{"formula": "amorphous MoO3 slab with a surface OH density of 4.1 per nm², modeling the native oxide on molybdenum", "case": "tetrakis(dimethylamido)hafnium adsorbed on a full inhibitor layer of pyridine (bound by pyridine → C5H4N* + H*; 2.0 per nm²), supercell area of 1.46 nm²", "xc": "transition-state theory on HSE06-D3(BJ)//r2SCAN+rVV10", "remark": "not checked against measurements; its electronic state is in doubt; one patch of a glass that a learned potential made; with estimated vibrations", "Arrhenius activation energy of molecular desorption (250 °C) [eV]": 0.93, "log10 of the rate constant of molecular desorption in s⁻¹ (150 °C)": 8.0, "log10 of the rate constant of molecular desorption in s⁻¹ (250 °C)": 10.2, "log10 of the rate constant of molecular desorption in s⁻¹ (350 °C)": 11.6}
{"formula": "α-cristobalite SiO2(101) with 4.9 NH2 per nm²", "case": "bis(cyclopentadienyl)ruthenium adsorbed, 1.63 nm² cell", "xc": "transition-state theory on HSE06-D3(BJ)//r2SCAN+rVV10", "remark": "not checked against measurements; the slab has a lower form; the surface is metastable, as it has a lower form", "Arrhenius activation energy of molecular desorption (250 °C) [eV]": 0.73, "log10 of the rate constant of molecular desorption in s⁻¹ (150 °C)": 7.7, "log10 of the rate constant of molecular desorption in s⁻¹ (250 °C)": 9.4, "log10 of the rate constant of molecular desorption in s⁻¹ (350 °C)": 10.5, "log10 of the rate constant of molecular desorption in s⁻¹ (450 °C)": 11.3}
{"formula": "bare TiN(100)", "case": "tricarbonyl(trimethylenemethane)ruthenium adsorbed on a full inhibitor layer of 1,3-diisopropylimidazol-2-ylidene (bound by IiPr → C9H15N2* + ½ H2; 1.7 per nm²), 1.78 nm² cell", "xc": "transition-state theory on r2SCAN+rVV10", "remark": "not checked against measurements; its electronic state is in doubt; with estimated vibrations", "Arrhenius activation energy of molecular desorption (250 °C) [eV]": 0.87, "log10 of the prefactor of molecular desorption in s⁻¹ (250 °C)": 19.3, "log10 of the rate constant of molecular desorption in s⁻¹ (150 °C)": 9.0, "log10 of the rate constant of molecular desorption in s⁻¹ (250 °C)": 11.0, "log10 of the rate constant of molecular desorption in s⁻¹ (350 °C)": 12.3}
{"formula": "bare W(110) surface", "case": "tetrakis(dimethylamido)hafnium adsorbed on a full inhibitor layer of (tert-butyl)(dimethylamino)dimethylsilane (bound by SiMe2(tBu)(NMe2) → SiC8H20N* + ½ H2; 2.0 per nm²), supercell area of 1.48 nm²", "xc": "transition-state theory on r2SCAN+rVV10", "remark": "not checked against measurements; with estimated vibrations", "Arrhenius activation energy of molecular desorption (250 °C) [eV]": 0.63, "log10 of the prefactor of molecular desorption in s⁻¹ (250 °C)": 19.1, "log10 of the rate constant of molecular desorption in s⁻¹ (150 °C)": 11.5, "log10 of the rate constant of molecular desorption in s⁻¹ (250 °C)": 13.0}
{"formula": "a-Si3N4 with 4.3 NH2/nm² and 4.3 NH/nm²", "case": "tricarbonyl(trimethylenemethane)ruthenium adsorbed on a full inhibitor layer of 1,2-ethanedithiol (bound by ethanedithiol + NH2* → C2H5S2* + NH3; 3.4 per nm²), less one molecule per cell,, supercell area of 1.16 nm²", "xc": "transition-state theory on rev-vdW-DF2//r2SCAN+rVV10", "remark": "not checked against measurements; one patch of a glass that a learned potential made; the reference layer relaxed to a lower form; the slab has a lower form; with estimated vibrations", "Arrhenius activation energy of molecular desorption (250 °C) [eV]": 0.58, "log10 of the rate constant of molecular desorption in s⁻¹ (150 °C)": 10.6, "log10 of the rate constant of molecular desorption in s⁻¹ (250 °C)": 12.0, "log10 of the rate constant of molecular desorption in s⁻¹ (350 °C)": 12.9}
{"formula": "bare Ru(0001)", "case": "RuO4 adsorbed on a full inhibitor layer of benzenethiol (bound by PhSH → C6H5S* + ½ H2; 1.9 per nm²), less one molecule per cell,, 1.57 nm² cell", "xc": "transition-state theory on rev-vdW-DF2//r2SCAN+rVV10", "remark": "not checked against measurements; with estimated vibrations", "Arrhenius activation energy of molecular desorption (250 °C) [eV]": 4.03, "log10 of the rate constant of molecular desorption in s⁻¹ (150 °C)": -30.2, "log10 of the rate constant of molecular desorption in s⁻¹ (250 °C)": -21.1, "log10 of the rate constant of molecular desorption in s⁻¹ (350 °C)": -14.8}
{"formula": "O-precovered Mo(110) (θ = 0.5 ML, threefold hollows, 2×1 structure)", "case": "MoF6 adsorbed, supercell area of 1.12 nm²", "xc": "transition-state theory on optB88-vdW//r2SCAN+rVV10", "remark": "not checked against measurements; includes a rearrangement of the surface", "Arrhenius activation energy of molecular desorption (250 °C) [eV]": 1.64, "log10 of the rate constant of molecular desorption in s⁻¹ (150 °C)": -3.5, "log10 of the rate constant of molecular desorption in s⁻¹ (250 °C)": 0.3, "log10 of the rate constant of molecular desorption in s⁻¹ (350 °C)": 2.8, "log10 of the rate constant of molecular desorption in s⁻¹ (450 °C)": 4.6}
{"formula": "amorphous Ta2O5 surface of 4.7 OH/nm² carrying the O-MoO2Br* product of the MoO2Br2 step O-H* + MoO2Br2 → O-MoO2Br* + HBr", "case": "H2 adsorbed, supercell area of 1.27 nm²", "xc": "transition-state theory on rev-vdW-DF2//r2SCAN+rVV10", "remark": "not checked against measurements; one patch of a glass that a learned potential made; the precursor's own reaction is doubtful; the reference surface relaxed to a lower form; the slab has a lower form", "Arrhenius activation energy of molecular desorption (250 °C) [eV]": 0.01, "log10 of the rate constant of molecular desorption in s⁻¹ (150 °C)": 12.3, "log10 of the rate constant of molecular desorption in s⁻¹ (250 °C)": 12.4, "log10 of the rate constant of molecular desorption in s⁻¹ (350 °C)": 12.4, "log10 of the rate constant of molecular desorption in s⁻¹ (450 °C)": 12.3}
{"formula": "clean C54-TiSi2(001)", "case": "MoCl5 adsorbed on a full inhibitor layer of ethanol (bound by EtOH → C2H5O* + H*; 5.1 per nm²), supercell area of 1.57 nm²", "xc": "transition-state theory on rev-vdW-DF2//r2SCAN+rVV10", "remark": "not checked against measurements; the adsorbed precursor is ionized, so this holds only at about one per cell; the slab has a lower form; with estimated vibrations", "Arrhenius activation energy of molecular desorption (400 °C) [eV]": 1.10, "log10 of the rate constant of molecular desorption in s⁻¹ (250 °C)": 6.2, "log10 of the rate constant of molecular desorption in s⁻¹ (400 °C)": 8.6, "log10 of the rate constant of molecular desorption in s⁻¹ (550 °C)": 10.1}
{"formula": "amorphous HfO2 with 6.7 OH/nm²", "case": "H2O adsorbed on a full inhibitor layer of 1-hexyne (bound by BuCCH + OH* → C6H9* + H2O; 5.0 per nm²), supercell area of 1.19 nm²", "xc": "transition-state theory on HSE06-D3(BJ)//r2SCAN+rVV10", "remark": "r2SCAN+rVV10 missed its lab check on layers' densities and losses; one patch of a glass that a learned potential made; the reference surface relaxed to a lower form", "Arrhenius activation energy of molecular desorption (250 °C) [eV]": 0.72, "log10 of the rate constant of molecular desorption in s⁻¹ (150 °C)": 8.1, "log10 of the rate constant of molecular desorption in s⁻¹ (250 °C)": 9.8, "log10 of the rate constant of molecular desorption in s⁻¹ (350 °C)": 10.8, "log10 of the rate constant of molecular desorption in s⁻¹ (450 °C)": 11.6}
{"formula": "amorphous WO3 with 4.1 OH/nm² (model of the native oxide on W)", "case": "MoO2Cl2 adsorbed on a full inhibitor layer of trimethoxy(propyl)silane (bound by Si(nPr)(OMe)3 + H* → SiC5H13O2* + CH4O; 2.0 per nm²), less one molecule per cell,, supercell area of 1.46 nm²", "xc": "transition-state theory on HSE06-D3(BJ)//r2SCAN+rVV10", "remark": "not checked against measurements; one patch of a glass that a learned potential made; with estimated vibrations", "Arrhenius activation energy of molecular desorption (400 °C) [eV]": 0.84, "log10 of the rate constant of molecular desorption in s⁻¹ (250 °C)": 9.7, "log10 of the rate constant of molecular desorption in s⁻¹ (400 °C)": 11.5, "log10 of the rate constant of molecular desorption in s⁻¹ (550 °C)": 12.7}
{"formula": "hydroxylated monoclinic ZrO2(-111), with 4.5 bridging OH per nm², carrying the product of O-H* + MoO2(acac)2 → O-MoO2(acac)* + Hacac", "case": "H2 adsorbed, supercell area of 1.33 nm²", "xc": "transition-state theory on ωB97M-V//r2SCAN+rVV10", "remark": "not checked against measurements", "Arrhenius activation energy of molecular desorption (250 °C) [eV]": 0.10, "log10 of the rate constant of molecular desorption in s⁻¹ (150 °C)": 12.6, "log10 of the rate constant of molecular desorption in s⁻¹ (250 °C)": 12.8, "log10 of the rate constant of molecular desorption in s⁻¹ (350 °C)": 12.9, "log10 of the rate constant of molecular desorption in s⁻¹ (450 °C)": 13.0}
{"formula": "amorphous Si2N2O surface terminated with 1.7 NH2, 3.4 OH and 3.4 NH groups per nm²", "case": "bis(ethylcyclopentadienyl)ruthenium adsorbed on a full inhibitor layer of (dimethylamino)trimethylsilane (bound by SiMe3(NMe2) + H* → SiC3H9* + C2H7N; 2.5 per nm²), less one molecule per cell,, supercell area of 1.18 nm²", "xc": "transition-state theory on ωB97M-V//r2SCAN+rVV10", "remark": "not checked against measurements; one patch of a glass that a learned potential made; the slab has a lower form; with estimated vibrations", "Arrhenius activation energy of molecular desorption (250 °C) [eV]": 0.80, "log10 of the rate constant of molecular desorption in s⁻¹ (150 °C)": 8.7, "log10 of the rate constant of molecular desorption in s⁻¹ (250 °C)": 10.5, "log10 of the rate constant of molecular desorption in s⁻¹ (350 °C)": 11.7}
{"formula": "(2×1)-reconstructed Si(100) with each dimer capped by one NH2 and one H (NH2 groups all on the same side of the row)", "case": "methoxo(methyl)bis(methylcyclopentadienyl)hafnium adsorbed, supercell area of 1.18 nm²", "xc": "transition-state theory on HSE06-D3(BJ)//r2SCAN+rVV10", "remark": "not checked against measurements; crowded by its periodic images", "Arrhenius activation energy of molecular desorption (250 °C) [eV]": 0.80, "log10 of the rate constant of molecular desorption in s⁻¹ (150 °C)": 10.0, "log10 of the rate constant of molecular desorption in s⁻¹ (250 °C)": 11.8, "log10 of the rate constant of molecular desorption in s⁻¹ (350 °C)": 13.0}
{"formula": "bare Cu(111)", "case": "dicarbonyl(cyclopentadienyl)cobalt adsorbed on a full inhibitor layer of acetylacetone (enol) (bound by Hacac → C5H7O2* + ½ H2; 2.7 per nm²), less one molecule per cell,, 1.48 nm² cell", "xc": "transition-state theory on r2SCAN+rVV10", "remark": "not checked against measurements; the inhibitors move aside, over an unknown barrier; with estimated vibrations", "Arrhenius activation energy of molecular desorption (250 °C) [eV]": 1.23, "log10 of the prefactor of molecular desorption in s⁻¹ (250 °C)": 17.7, "log10 of the rate constant of molecular desorption in s⁻¹ (150 °C)": 3.0, "log10 of the rate constant of molecular desorption in s⁻¹ (250 °C)": 5.8, "log10 of the rate constant of molecular desorption in s⁻¹ (350 °C)": 7.7}
{"formula": "hydroxylated rutile SnO2(110), with 4.7 terminal OH and 4.7 bridging OH per nm²", "case": "MoO2Cl2 adsorbed on a full inhibitor layer of (dimethylamino)trimethylsilane (bound by SiMe3(NMe2) + H* → SiC3H9* + C2H7N; 2.3 per nm²), less one molecule per cell,, 1.29 nm² cell", "xc": "transition-state theory on HSE06-D3(BJ)//r2SCAN+rVV10", "remark": "not checked against measurements; sensitive to the slab's thickness; with estimated vibrations", "Arrhenius activation energy of molecular desorption (400 °C) [eV]": 1.10, "log10 of the rate constant of molecular desorption in s⁻¹ (250 °C)": 6.8, "log10 of the rate constant of molecular desorption in s⁻¹ (400 °C)": 9.2, "log10 of the rate constant of molecular desorption in s⁻¹ (550 °C)": 10.7}
{"formula": "amorphous Al2O3 with 7.2 OH per nm²", "case": "MoCl5 adsorbed on a full inhibitor layer of trimethoxy(phenyl)silane (bound by SiPh(OMe)3 + H* → SiC8H11O2* + CH4O; 1.8 per nm²), less one molecule per cell,, 1.11 nm² cell", "xc": "transition-state theory on HSE06-D3(BJ)//r2SCAN+rVV10", "remark": "not checked against measurements; one patch of a glass that a learned potential made; the slab has a lower form; with estimated vibrations", "Arrhenius activation energy of molecular desorption (400 °C) [eV]": 1.78, "log10 of the rate constant of molecular desorption in s⁻¹ (250 °C)": 1.0, "log10 of the rate constant of molecular desorption in s⁻¹ (400 °C)": 4.9, "log10 of the rate constant of molecular desorption in s⁻¹ (550 °C)": 7.3}
{"formula": "OH-terminated wz-CoO(0001), 5.7 bridge-bonded OH per nm², a model for cobalt's native oxide", "case": "tricarbonyl(trimethylenemethane)ruthenium adsorbed on a full inhibitor layer of butylphosphonic acid (bound by BuPO3H2 → PC4H10O3* + H*; 2.8 per nm²), supercell area of 1.40 nm²", "xc": "transition-state theory on r2SCAN+rVV10", "remark": "not checked against measurements; with estimated vibrations", "Arrhenius activation energy of molecular desorption (250 °C) [eV]": 0.51, "log10 of the prefactor of molecular desorption in s⁻¹ (250 °C)": 17.6, "log10 of the rate constant of molecular desorption in s⁻¹ (150 °C)": 11.5, "log10 of the rate constant of molecular desorption in s⁻¹ (250 °C)": 12.7}
{"formula": "(2×1)-reconstructed Si0.5Ge0.5(100) with each dimer atom capped by one H", "case": "MoOCl4 adsorbed, supercell area of 1.22 nm²", "xc": "transition-state theory on HSE06-D3(BJ)//r2SCAN+rVV10", "remark": "not checked against measurements; an electron probably moves on adsorption; its electronic state is in doubt; one random arrangement of the alloy", "Arrhenius activation energy of molecular desorption (250 °C) [eV]": 0.91, "log10 of the rate constant of molecular desorption in s⁻¹ (150 °C)": 5.8, "log10 of the rate constant of molecular desorption in s⁻¹ (250 °C)": 7.9, "log10 of the rate constant of molecular desorption in s⁻¹ (350 °C)": 9.2, "log10 of the rate constant of molecular desorption in s⁻¹ (450 °C)": 10.2}
{"formula": "bare Ta(110)", "case": "MoCl5 adsorbed on a full inhibitor layer of aniline (bound by aniline → C6H6N* + ½ H2; 2.4 per nm²), 1.23 nm² cell", "xc": "transition-state theory on optB88-vdW//r2SCAN+rVV10", "remark": "not checked against measurements; the adsorbed precursor is ionized, so this holds only at about one per cell; with estimated vibrations", "Arrhenius activation energy of molecular desorption (400 °C) [eV]": 2.12, "log10 of the rate constant of molecular desorption in s⁻¹ (250 °C)": -3.6, "log10 of the rate constant of molecular desorption in s⁻¹ (400 °C)": 1.0, "log10 of the rate constant of molecular desorption in s⁻¹ (550 °C)": 3.8}